Simulation summary

1. SnY2C [P63/mmc], (10-10) facet, 12.4-Å-thick slab: HSE06 hybrid DFT theoretical band gap 0.00 eV
2. Ti2NbZr3Ge4 [Amm2]: SevenNet-0 (machine-learned potential) bulk modulus 132 GPa
3. ordered Sc0.25In0.5Al0.25N [I-4], (1 0 0) facet, 9.6-Å-thick slab: r2SCAN+D3(BJ) ionization potential 5.41 eV
4. hP12-WB2 [P63/mmc], Y substituting for W, 25% Y: PBEsol+SOC density of states within about 0.4 eV of the Fermi level 0.267 states/eV per atom
5. Al10Cu2Pt3 [C2/m], neutral V_{Cu} center, 45-atom supercell, elemental reference states: DFT (PBEsol) (remark: doubtful) formation energy 1.53 eV
6. PtGaAlIn6O8 [F-43m]: SevenNet-l3i5 (machine-learned potential) shear modulus (Hill average) 34.53 GPa, Young's modulus (Hill average) 94.51 GPa, highest zone-centre vibration of the computed cell 548.1 cm⁻¹, energy of mixing from In6Ga2PtO8 and In6Al2PtO8 in the Fm-3m structure -0.758 meV/atom, Poisson's ratio (Hill average) 0.368, longitudinal speed of sound in a polycrystal 4.841 km/s
7. Cu4YMg [F-43m], neutral Cu_{Y} center, 24 atoms per supercell: r2SCAN meta-GGA density of states within about 0.4 eV of the Fermi level 0.454 states/eV per atom
8. Hf3Ba2O8 [C2/m], P_{O} center (site 1 of 3), sublattice concentration 1/16: DFT (PBEsol) substitution energy 6.42 eV
9. Pt5PdCu6 [P2/m]: EAM (force field) lowest optical phonon at the zone centre (negative if imaginary) 59.10 cm⁻¹
10. ordered MoSSe0.5Te0.5 [Cm], two-dimensional (2D) nanosheet, 2 layers thick: HSEsol (remark: doubtful) ionization potential 6.08 eV
11. Cu4Ni5Co [P4/mmm], (1 1 0) facet, 5.2-Å-thick slab: r2SCAN meta-GGA work function 4.78 eV
12. Ta2Mo3 [R-3m], neutral Ta vacancy, 35-atom cell: optB86b-vdW density of states within about 0.4 eV of the Fermi level 0.659 states/eV per atom
13. AuPt2Ba6 [P-31m], (10-10) facet, 20.5-Å-thick slab: WC density of states within about 0.2 eV of the Fermi level 0.598 states/eV per atom
14. Ru4OsCrV6 [Immm]: HSE06 hybrid DFT volume 12.9 Å³/atom
15. VNaCs2F6 [R-3m], neutral v_{F} center (site 1 of 2), 40 atoms per supercell: r2SCAN meta-GGA (remark: doubtful) theoretical widest gap near the Fermi level 0.597 eV
16. IrLi2Na2O4 [C2/m], (0 0 1) facet, 18.0-Å-thick slab: r2SCAN meta-GGA magnetic moment 0.11 μB/atom
17. Sc3Sb2S [P-3m1]: DFT (PBEsol) density of states within about 0.4 eV of the Fermi level 0.365 states/eV per atom
18. C15 Cr2Nb [Fd-3m]: DFT (PBEsol) density of states within about 0.4 eV of the Fermi level 1.126 states/eV per atom
19. Cu2LaSrAs2 [P-3m1]: PET-MAD-S 1.6 (machine-learned potential) elastic constant C44 39.21 GPa, Poisson's ratio (Hill average) 0.238, longitudinal speed of sound in a polycrystal 4.407 km/s, transverse speed of sound in a polycrystal 2.583 km/s, elastic Debye temperature 304.9 K
20. RbClF [I4/mmm], neutral F_{i} center, 30 atoms per supercell: HSE06 hybrid DFT theoretical widest gap near the Fermi level 3.789 eV, theoretical gap between filled and empty levels 0.823 eV, net spin moment of the cell 1 μB, largest spin moment on one atom 0.640 μB
21. InTi2Ba3O9 [P-3m1]: BLYP density of states within about 0.4 eV of the Fermi level 0.599 states/eV per atom
22. Sn3HfO8 [Immm]: HISS theoretical widest gap near the Fermi level 4.638 eV, theoretical gap between filled and empty levels 4.638 eV
23. Ti3ScMg2S8 [R-3m], As_{S} center (next to 1 Mg and 3 Ti), sublattice concentration 1/16: DFT (PBEsol) (remark: doubtful: the average over energy may be far from the value at the Fermi level itself, and can even change the other way) density of states within about 0.4 eV of the Fermi level 0.619 states/eV per atom
24. Si2Se, two-dimensional (2D) nanosheet: r2SCAN meta-GGA ionization potential 4.92 eV
25. ordered Hf0.25Zr0.5Ti1.25N [Pmm2], O_{N} center (next to 1 Hf and 5 Ti), sublattice concentration 1/12: r2SCAN meta-GGA substitution energy -1.57 eV
26. Rh5Sc2B2Si [P4/mbm], C_{B} center, sublattice concentration 1/8: r2SCAN meta-GGA substitution energy 2.13 eV
27. Al6CoRu5 [P4/mmm], neutral V_{Ru} center (site 3 of 3), 24 atoms per supercell: r2SCAN meta-GGA density of states within about 0.4 eV of the Fermi level 0.631 states/eV per atom
28. InCu2Se2S [Cc], neutral V_{Se} center (next to 3 Cu and 1 In), 36 atoms per supercell: r2SCAN meta-GGA density of states within about 0.4 eV of the Fermi level 0.418 states/eV per atom
29. NiFeCaAs2, (100)-oriented slab, ca. 8 Å thick, outermost arsenic exchanged for antimony: HSE06 hybrid DFT density of states within about 0.2 eV of the Fermi level 0.229 states/eV per atom, spin polarisation near the Fermi level 3.71 %, largest spin moment on one atom 3.022 μB
30. ordered W0.5Mo0.5S0.5Se1.5 [P21/m], two-dimensional (2D) nanosheet, thickness 1 layer: r2SCAN+D3(BJ) hole mass (harmonic mean over directions) 0.509 m_e
31. Al5CuRu4 [P4/m], (1 0 1) facet, 11.0-Å-thick slab: DFT (PBEsol) work function 4.28 eV
32. Cu2CaSi [P63/mmc], Pt_{Cu} center, sublattice concentration 1/16: AM05 (remark: doubtful: it includes the strain energy of another functional's geometry) substitution energy -1.10 eV